DFT results

- ZnSiPAs [R3m], (11-20) surface, 5.8 Å film: GGA-PBEsol (remark: doubtful: it includes the strain energy of another functional's geometry) surface energy 0.53 J/m2
- Ti4CN3(010) surface [C2/m, #12], 6.0 Å thick film: GGA-PBEsol surface energy 3.26 J/m2
- TiO2(B), (100) surface, 11.5 Å thick film: PBEsol+U (remark: doubtful: it includes the strain energy of another functional's geometry) surface energy 0.90 J/m2 [observed: TiO2 (rutile, P42/mnm): mean surface energy = 2.2 J/m² (anhydrous surface)]
- MgCd2ZnS2O2(110) surface [Amm2, #38], 8.7 Å thick film: GGA-PBEsol (remark: doubtful: it includes the strain energy of another functional's geometry) surface energy 0.73 J/m2
- gamma-CuTi-type TiAg(110) surface, 8.1 Å thick film: GGA-PBEsol surface energy 1.85 J/m2
- FeB-type TiSi [Pnma], (100) surface, 6.5 Å film: GGA-PBE surface energy 2.28 J/m2
- hafnium zirconium carbide (Hf2ZrC3) [P-3m1, #164], (10-10) surface, 8.5 Å thick film: MACE-MPA-0 (machine-learned potential) surface energy 3.60 J/m2
- cobalt nickel arsenide (CoNiAs2) [P-3m1, #164], (11-20) surface, 5.4 Å thick film: SevenNet-l3i5 (machine-learned potential) surface energy 1.01 J/m2
- aluminum antimonide (AlSb) [F-43m, #216], (110) surface, 4.4 Å thick film: TPSS (remark: doubtful: it includes the strain energy of another functional's geometry) surface energy 0.46 J/m2
- InScO3 [C2/m], (100) surface, 23.0 Å film: GGA-PBEsol surface energy 0.99 J/m2
- rock-salt VC(001) surface [Fm-3m, #225], 10.3 Å thick film: LDA (remark: doubtful: it includes the strain energy of another functional's geometry) surface energy 1.83 J/m2 [observed: VC (Fm-3m): mean surface energy = 1.35 J/m²]
- B20 NiSi(001) surface [P213, #198], 6.7 Å thick film: r²SCAN surface energy 0.95 J/m2